DFT results

We ran PBE0 on the Al-F pair (Al_Zn–Fᵢ) in monoclinic IGZO (InGaZnO₄) [P2/m] (ordered alloy structure) (remark: the host may rearrange around Al_Zn–F_i(+1)) and found that its donor level (0/+1) above Ev is 0.87 eV. When a substitutional Sb impurity at the Ge site (Sb_Ge) in γ-magnesium orthogermanate is calculated with r2SCAN with HSE06 band edges, the donor level (0/+1) above Ev is 3.75 eV, the donor level (0/+1) below Ec is 1.47 eV, the acceptor level (-1/0) above Ev is 4.55 eV and the acceptor level (-1/0) below Ec is 0.67 eV. We ran r2SCAN+rVV10 with HSE06 band edges on a substitutional Ga impurity at the W site (Ga_W) in 2H-tungsten diselenide (remark: further charges may be stable) and found that its acceptor level (-1/0) above Ev is 0.57 eV and its acceptor level (-1/0) below Ec is 0.93 eV. We ran DFT-HSE06 on a substitutional As impurity at the Ge site (As_Ge) in rhombohedral Al₆Ge₅ [R3̄c] (on the 12c site with fractional coordinates (0, 0, 0.14)) and found that its donor level (0/+1) above Ev is 0.83 eV and its donor level (0/+1) below Ec is 0.00 eV.